Simulation summary

Calculations on hexagonal LiN₂ (space group P6₃/mmc) with r2SCAN+rVV10 yield a theoretical density of 2.04 g/cc, an energy above the convex hull of competing phases of -32 meV atom⁻¹, a cohesive energy of 4.07 eV per atom and a total density of states (TDOS) at EF of 0.28 per eV per atom.
With r²SCAN, we obtain for the (310) surface of Ta2NbB2 (space group P4/mbm) an E_surf of 3.55 J m⁻².
With r2SCAN with spin-orbit coupling, we obtain for YBi16Sc15O48 (space group R3) an electronic band gap Eg at the r²SCAN+SOC level of 3.18 eV.
With r²SCAN, we obtain for a (101) slab of L10 TiAl an E_surf of 1.68 J m⁻².
Calculations on double perovskite La₂CoPtO₆ with r2SCAN+U yield a heat of formation of -2.47 eV per atom.
Calculations on monoclinic ordered Ba₀.₂Sr₀.₈O (space group C2/m) with r2SCAN+rVV10 yield a heat of formation of -2.98 eV per atom.
Calculations on orthorhombic BaNb₂O₆ (space group C222₁) with HSE06, of the electrons alone, at long wavelengths yield a Δn of 0.077 and an index of refraction of 2.107.
Calculations on rhombohedral PbBi₂Se₄ (space group R3̄m) with HSE06 yield a calculated direct band gap of 0.71 eV and a calculated Eg^SOC of 0.00 eV. When it is measured, the band gap is 0.32 eV.
Calculations on triclinic Ba₃Ge₂B₆O₁₆ (space group P1̄) with r²SCAN yield a theoretical density of 4.54 g/cc, an energy above the convex hull of competing phases of -14 meV atom⁻¹ and a cohesive energy of 6.26 eV per atom.
With PBE0, we obtain for monoclinic Lu₁₂CoTa₃O₂₈ (space group C2) a heat of formation of -3.30 eV per atom.
With r²SCAN, we obtain for a (213̄1) slab of hexagonal CaNi₅ (space group P6/mmm) (no spin) an E_surf of 1.98 J m⁻².
With HSE06 with spin-orbit coupling where it matters, over all directions, we obtain for orthorhombic GaAsO₄ (space group C222₁) an effective mass of electrons of 0.48 m_e.
Calculations on CuCSeO3F3 (space group R-3) with HSE06 yield a calculated direct band gap of 1.45 eV and a calculated Eg^SOC of 1.26 eV.
With band alignment (HSE06, as a correction to r2SCAN+rVV10), we obtain for a (121̄) slab of triclinic Sc₁₁Nb₃O₂₄ (space group P1) (remark: a learned potential puts a cut that couldn't be used 0.21 J/m² lower) a lowest energy barrier for charge injection from rutile-phase TiO₂ with the HSE06 hybrid functional of -0.58 eV, an energy barrier for hole transfer from rutile-phase TiO₂ calculated with HSE06 of -0.58 eV and an electron barrier height Φe from rutile-phase TiO₂ at the lowest-energy face calculated with HSE06 of 1.99 eV.
With r²SCAN, we obtain for monoclinic NbSi₁₅B₈P₈ (space group C2) a theoretical density of 2.86 g/cc, an energy above the convex hull of competing phases of 154 meV atom⁻¹ and a cohesive energy of 4.92 eV per atom.
Calculations on orthorhombic YCoO₃ with r²SCAN yield a shear modulus G of 108 GPa and a Young modulus of 279 GPa.
Calculations on a (131) slab of orthorhombic Pd₃Pt₂Sb (space group Cmmm) with r²SCAN yield a WF of 5.08 eV.
Calculations on a (100) slab of antiperovskite Yb₃PbO with RPBE yield a DFT-RPBE adsorption energy Ead of molecularly adsorbed CO of -0.48 eV.
With r²SCAN, we obtain for Zr2CoCuSn2 (space group I-42d) a shear modulus G of 75 GPa and a Young modulus of 189 GPa.
With HSE06, we obtain for monoclinic ScIn(PO₄)₂ (space group C2/m) a magnetic moment per atom of 0.00 μB per atom.
Calculations on orthorhombic Y₃AlO₆ (space group Cmc2₁) with HSE06 yield a calculated direct band gap of 6.22 eV and a calculated Eg^SOC of 6.07 eV.
Calculations on Lu_Sr in monoclinic SrBi₂O₄ (space group C2/m) with a hydrogen-like model (on r2SCAN+rVV10's band mass) (remark: a hydrogen-like estimate) yield a donor ionisation energy EC − ED calculated with HSE06 of 0.03 eV and a HSE06 depth of the defect's deepest level from the nearer band edge of 0.03 eV.
With r2SCAN+rVV10, we obtain for monoclinic CuSbSe (space group C2/m) a heat of formation of -0.04 eV per atom.
Calculations on orthorhombic TiCoSi (space group Pnma) with PBEsol yield a theoretical density of 5.91 g/cc, an energy above the convex hull of competing phases of -73 meV atom⁻¹ and a total density of states (TDOS) at EF of 0.88 per eV per atom.